compound; symmetry; system; method; volume [Å³/atom]
Al₄NPAs₂; No. 160; at a pressure of 9 GPa; PET-OMAD-S (machine-learned potential); 17.3